[HSE06] Mg3HgS3Se in Amm2, lattice fixed to that of Cd3HgS3Se: calculated smallest valence-to-conduction band gap at the same k-point = 2.234 eV, mh* (harmonic average over directions) = 0.530 m_0
[PBEsol] V4AlSn in I422: mean atomic volume = 15.3 A^3/atom
[r2SCAN] NpH2 in Fm-3m, (001) biaxial strain, ε = +2.4% (remark: not the ground state): average DOS within approximately ±0.2 eV of the Fermi level = 0.888 states/eV per atom, average electron speed at the Fermi level = 1.755 10⁵ m/s, spin polarization near the Fermi level = 64.37 %, largest on-site spin moment = 3.591 μB
[AM05] CsBe4As3 in P4/mmm: mh* (harmonic average over directions) = 0.245 m_0
[LDA] PbMoSe3Te in Pm: average DOS within approximately ±0.2 eV of the Fermi level = 0.659 states/eV per atom
[PET-OMat-S+D3(BJ) (machine-learned potential)] C3Se8 in P-1: mean atomic volume = 22.5 A^3/atom
[WC] InGa4AlN6 in P3: calculated VBM–CBM gap = 1.71 eV
[MACE-MPA-0+D3(BJ) (machine-learned potential)] VHf2Pt2S10 in P-3m1: formation energy per atom = -1.00 eV/atom
[MACE-MPA-0 (machine-learned potential)] Fe3Co3Pt2 in Pmm2: mean atomic volume = 13.0 A^3/atom
[r2SCAN] L12 Pt3Ag in Pm-3m: average electron speed at the Fermi level = 4.354 10⁵ m/s
[HSE06] BaCrF6 in R-3m, AFM stacking of FM (10-11) layers: magnetic moment per atom = 0.00 μB/atom
[HSE06] Ga3Al3N4Sb2 in P3m1: calculated VBM–CBM gap = 0.00 eV
[HSEsol] monoclinic ZnWO4, uniaxially strained by +1% along [001]: calculated VBM–CBM gap = 4.38 eV
[PBEsol] Pt3AuCd4 in P4/mmm: calculated VBM–CBM gap = 0.00 eV
[MACE-MPA-0 (machine-learned potential)] Sr4WSnO8 in P4/mmm: mean atomic volume = 15.1 A^3/atom
[r2SCAN] BaMgSeSO8 in R3, at 10 GPa: mean atomic volume = 11.6 A^3/atom